Calculated properties

1. Co4 Ge1 La2 N2 Si1 (No. 38): HSE06 hybrid DFT (remark: doubtful) mixing enthalpy with respect to Cmcm LaCo₂GeN and Cmcm LaCo₂SiN -2.165 meV per atom